{"compound": "surface obtained by adding 10.2 Cl atoms per nm² to pristine Si(100) with tilted dimers in p(2×2) order", "system": "one impact of a neutral 15 eV Ar atom, normal incidence, aimed 0.1 Å from the highest Si atom, on a line passing 1.85 Å from an Cl 1.0 Å above the top and 0.10 Å from an Si at the top, slab at 0 K", "method": "r2SCAN molecular dynamics", "remark": "not checked against measurements; one trajectory, not a mean", "KE of reflected Ar [eV]": 1.52, "retained energy fraction of reflected Ar [%]": 10.1, "polar emission angle of reflected argon, measured from the target normal [°]": 20, "angular deflection of the scattered argon from its initial direction [°]": 160, "kinetic energy of the SiCl3 ejected from the front [eV]": 0.59, "exit angle of the SiCl3 ejected from the front (from the normal) [degrees]": 12}